Calculated properties

monoclinic HfO2 in P21/c, S on O's site next to W on Hf's site, charge -1, spin 3/2, on the O site with 3 Hf at a mean 2.08 Å, about C1 symmetry, nucleus: Hf with 7 O at 1.99 to 2.28 Å, 3.84 Å from the atom with the most spin; r²SCAN on HSE06 geometries (remark: hardly checked against measurements for such a metal; the isotropic part lacks core polarization); isotropic component of the ¹⁷⁷Hf hyperfine tensor 4.66 MHz; dipolar ¹⁷⁷Hf hyperfine coupling constant T (A∥ = a_iso + 2T) -0.38 MHz